First-principles data

With DFT-r2SCAN, we obtain for CoBiSb (Pmn21) a plasma frequency of 3.25 eV, a rms Fermi velocity of 5.13 ×10⁵ m/s, a resistivity times mean free path of 24.4 ×10⁻¹⁶ Ω m², a lowest plasma frequency of 2.41 eV, a highest plasma frequency of 4.28 eV and a resistivity times mean free path along best axis of 13.6 ×10⁻¹⁶ Ω m². With DFT-r2SCAN, we obtain for MgZrPdAu (F-43m) a states at the Fermi level of 0.60 per eV per atom. Calculations on CoCrO4H2 (P-3m1) with r2SCAN+U shifted to the HSE06 gap yield an onset of direct absorption at 1 per μm of 3.80 eV, a computed onset above band gap of 0.06 eV, an onset of direct absorption at 10 per μm of 4.12 eV, a direct absorption at 589 nm of 0.00 per μm and an efficiency of an ideal solar cell 0.5 μm thick by direct absorption of 0.3 %. With DFT-r2SCAN, we obtain for LaZnSn (P-6m2) a colour CIELAB (L*) of 73, a colour CIELAB (a*) of 1, a colour CIELAB (b*) of -1 and a colour CIELAB (C*) of 2. With r2SCAN+U, we obtain for MnCrAsO6 (P42nm) an electrons per atom (filled shells, Mn 3d) of 4.8, a band centre from the valence band top (filled shells, Mn 3d) of -4.92 eV, an electrons per atom (filled shells, Cr 3d) of 4.0, a band centre from the valence band top (filled shells, Cr 3d) of -2.46 eV, an electrons per atom (filled shells, As 4s) of 0.6 and a band centre from the valence band top (filled shells, As 4s) of -10.69 eV. Calculations on post-perovskite calcium ruthenium trioxide with DFT-r2SCAN yield a largest spin moment within a sphere of 1.05 μB and a best other order less best altermagnet of -19 meV per magnetic atom. With DFT-r2SCAN, we obtain for BaAuZn2Ga (Imm2) an interband ε2 (3 eV) of 6.6 and an interband ε2 (5 eV) of 6.0. Calculations on NaBi2SbO6 (R3) with DFT-r2SCAN yield an electron mass (in the ab plane) of 1.9 m_e and an electron mass (along c) of 0.86 m_e. With r2SCAN+U, we obtain for Cs3Pu4Br12 (Im-3) a field gradient Vzz (Cs) of 3.56 ×10²¹ V/m², a field gradient's asymmetry (Cs) of 0.96, a quadrupole coupling size (Cs) of 0.296 MHz, a highest NQR line (Cs) of 0.057 MHz, a field gradient Vzz (Br) of 9.99 ×10²¹ V/m² and a field gradient's asymmetry (Br) of 0.15. Calculations on MnInCr4S8 (F-43m) with DFT-r2SCAN yield a reflectance (450 nm) of 32 %, a reflectance (550 nm) of 28 %, a reflectance (633 nm) of 26 % and a reflectance (650 nm) of 26 %. Calculations on LiTiCoGe (F-43m) with r2SCAN + spin-orbit coupling yield a r2SCAN gap with the coupling of 1.40 eV. With DFT-r2SCAN, we obtain for MgNi9Sb2 (P4/mmm) a quadrupole coupling size (Sb) of 27.9 MHz and a highest NQR line (Sb) of 8.38 MHz.